First-principles data

| Compound | Space group | System | Theory | Remark | Result | expt. |
|---|---|---|---|---|---|---|
| AgSnSb | F-43m | - | HSE06 | - | heat of formation 0.09 eV/atom | - |
| α-elemental iron | - | -2.4% [111] uniaxial strain | LDA+SOC | - | density of states within about 0.2 eV of the Fermi energy 1.022 states/eV per atom; largest local spin magnetic moment μ$_{spin}$ 1.989 μB; magnitude of the largest atomic orbital magnetic moment 0.045 μB | unstrained Fe (α, Im-3m): ordered moment 2.175 μB (for Fe, 300 K, spin moment) |
| Al$_{4}$SrBaO$_{4}$Se$_{4}$ | C222, no. 21 | - | PBEsol | - | heat of formation -1.92 eV/atom | - |
| NiNa2Mn2O6 | R3 | - | HSE06 | - | hole effective mass m$_{h}$* harmonically averaged over directions 2.467 mₑ; largest local spin magnetic moment μ$_{spin}$ 2.974 μB | - |
| Ba$_{3}$As$_{2}$S$_{8}$ | P-3m1, no. 164 | -0.75% isotropic strain within the (0001) plane | PBEsol | - | cell volume per atom 25.4 Å3/atom | - |
| WMoRuCu intermetallic | Pmm2, no. 25 | - | vdW-DF-cx | doubtful: it includes the strain energy of another functional's geometry | heat of formation 0.16 eV/atom | - |
| Be$_{2}$SnPbAs$_{4}$ (beryllium tin lead arsenide) | I-4, no. 82 | - | HSE12s | - | theoretical E$_{g}$ (direct) 0.857 eV | - |
| CoSr$_{2}$N$_{2}$O$_{8}$ | C2/m, no. 12 | - | r²SCAN | - | theoretical band gap E$_{g}$ 1.30 eV | - |
| ZrTaPd$_{8}$ intermetallic | Cmmm, no. 65 | - | r²SCAN | - | heat of formation -0.24 eV/atom | - |
| Sn$_{3}$TaSSe$_{7}$ | P3m1, no. 156 | +0.5% isotropic strain within the (0001) plane | HSE06+D3(BJ) | - | density of states within about 0.4 eV of the Fermi energy 0.161 states/eV per atom; energy relative to the unstrained structure 0.559 meV/atom; average in-plane stress (tensile positive) 0.771 GPa | - |
| Co2Cu3NiAl6 | Pm | +4.5% uniaxial strain along [001], other dimensions held | PBEsol | - | density of states within about 0.4 eV of the Fermi energy 0.404 states/eV per atom; energy relative to the unstrained structure 19.72 meV/atom; uniaxial tensile stress (negative in compression) 11.03 GPa | - |
| FeCoPd$_{4}$ intermetallic | P2$_{1}$/m, no. 11 | - | PET-OMat-S (machine-learned potential) | - | cell volume per atom 14.2 Å3/atom | - |
| CaLa$_{2}$RhO$_{6}$ (calcium lanthanum rhodium oxide) | R-3, no. 148 | -1.5% isotropic strain within the (0001) plane | r²SCAN | - | theoretical band gap E$_{g}$ 0.00 eV | - |
| Sn7Ge5Pb2 | Cm | - | r²SCAN | - | cell volume per atom 31.4 Å3/atom | - |
| C$_{12}$H$_{12}$N$_{2}$Te$_{2}$ | P-1, no. 2 | +3% [001] uniaxial strain | rVV10 | - | theoretical E$_{g}$ (direct) 1.091 eV | - |
| Ta2MnPt9 | P4/mmm | - | r²SCAN | - | bulk modulus 255 GPa | - |
| carbon bisulfide | Cmce, no. 64 | +4.5% isotropic strain within the (010) plane | DSH | - | theoretical band gap E$_{g}$ 6.15 eV | - |
| TiWSi$_{2}$C$_{4}$ | P3m1, no. 156 | P3m1 site ordering, fraction of unlike pairs = 10% | PBEsol+DMFT | - | theoretical band gap E$_{g}$ 0.00 eV | - |
| Zr$_{2}$N$_{2}$Te | P-3m1, no. 164 | +1.5% [11-20] uniaxial strain | LDA | - | density of states within about 0.2 eV of the Fermi energy 0.138 states/eV per atom | - |
| BT2 | C2/m, no. 12 | under an applied pressure of 8 GPa | PBEsol | - | electron band mass 0.81 mₑ | - |
| As$_{3}$N$_{5}$ | C2/c, no. 15 | under an applied pressure of 15 GPa | HSE06 | - | theoretical E$_{g}$ (direct) 3.028 eV; hole effective mass m$_{h}$* harmonically averaged over directions 0.905 mₑ | - |
| Sc$_{6}$PBi$_{5}$ | C2/m, no. 12 | - | r²SCAN | - | heat of formation -0.96 eV/atom | - |
| C4H10O | P1 | - | SevenNet-0+D3(BJ) (machine-learned potential) | - | lowest optical-branch frequency at the BZ center (negative for an imaginary mode) 60.53 cm^-1 | - |
| Pt$_{4}$Rb$_{2}$SeS$_{5}$ | Cm, no. 8 | - | r²SCAN | - | heat of formation -0.82 eV/atom | - |
| Hf5MoCo4 | P4/mmm | - | LDA | - | density of states within about 0.2 eV of the Fermi energy 1.017 states/eV per atom; DOS spin polarization near E$_{F}$ -1.43 %; largest local spin magnetic moment μ$_{spin}$ 0.451 μB | - |
| GaSCl | Amm2, no. 38 | - | SevenNet-0+D3(BJ) (machine-learned potential) | doubtful: it relaxed to a cell whose proportions differ from the given one's by over 8% | cell volume per atom 24.2 Å3/atom | - |
| SrVNiAs2 | I-4m2 | - | LDA | - | density of states within about 0.2 eV of the Fermi energy 0.541 states/eV per atom; DOS spin polarization near E$_{F}$ 55.74 %; largest local spin magnetic moment μ$_{spin}$ 0.884 μB | - |
| TiCo$_{2}$NiAl$_{2}$ intermetallic | Amm2, no. 38 | - | LDA | - | density of states within about 0.2 eV of the Fermi energy 0.676 states/eV per atom | - |
| SrGe$_{3}$Te$_{4}$ | Pm, no. 6 | - | r²SCAN-L | - | threshold energy for strong absorption (10 per micrometer) 1.160 eV; 589 nm reflectivity 46.73 %; refractive index at 589 nm 4.175; extinction coefficient k at 589 nm 2.137; refractive index at 193 nm 1.116; extinction coefficient k at 193 nm 1.804 | - |
| RuAl$_{2}$ intermetallic | Fddd, no. 70 | - | PET-OMat-S (machine-learned potential) | - | heat of formation -0.66 eV/atom | - |
| LaAlF$_{6}$ (lanthanum aluminum fluoride) | Fm-3m, no. 225 | - | AM05 | - | cell volume per atom 18.0 Å3/atom | - |
| Mo$_{2}$ZrSi$_{3}$C$_{6}$ | P3m1, no. 156 | - | HSE06 | - | density of states within about 0.4 eV of the Fermi energy 0.235 states/eV per atom | - |